DFT results

When a polar o-phase (Pca21) Hf₀.₅Zr₀.₅O₂ (001) film with 4 layers of metal ions and vacuum on both sides ([001] polar axis, Hf and Zr on alternating atomic planes, H₂O adsorbed on both surfaces at 2 per 26 Å² each) is calculated with one-shot HSE06 on r2SCAN+rVV10 orbitals and geometries (remark: the same calculation in r2SCAN+rVV10 missed its lab check; includes the effect of the field from its faces' net charge; it may have no barrier to the lower form; rough, as the bare film leaves this phase; only metastable), the ΔE_ads per H₂O vs. the bare slab (exothermic if negative) is -1.045 eV. When a polar o-phase (Pca21) HfO₂ (011) film with 8 layers of metal ions and vacuum on both sides (polar axis [001], HF-covered surfaces (1 HF/37 Å² each)) is calculated with LDA on r2SCAN+rVV10 geometries (remark: not checked against measurements; includes the effect of the field from its faces' net charge; the bare film is only metastable; it may have no barrier to the lower form; only metastable), the ΔE_ads per HF vs. the bare slab (exothermic if negative) is -2.713 eV. When a polar o-phase (Pca21) ZrO₂ (101) film with 8 layers of metal ions and vacuum on both sides (polar axis [001], substitutions of 2 Cl for one O, 1 per side per 37 Å², surfaces named by the polarization before relaxation) is calculated with r2SCAN on r2SCAN+rVV10 geometries (remark: not checked against measurements; the film left that phase as it relaxed, and what it became depends on the search; the bare film is only metastable), the energy of the exchange reaction between the bare film and HCl, evolving H₂O, per O replaced by 2 Cl (negative if exothermic) is -3.147 eV. We ran LDA on r2SCAN+rVV10 geometries on a free-standing (0001) film of 6 cation layers cut from wurtzite (P63mc) ZnO (2×2 cell, with 1 × (NH2⁻ added on the positive face and H⁺ added on the negative face) per 36 Å² cell) (remark: not checked against measurements; unsure, as the film's gap is nearly or fully closed in r2SCAN+rVV10; includes the effect of the field from its faces' net charge; the bare film is only metastable) and found that its formation energy per pair of surface charges from the clean film and NH₃ (negative when energetically favoured) is -3.087 eV.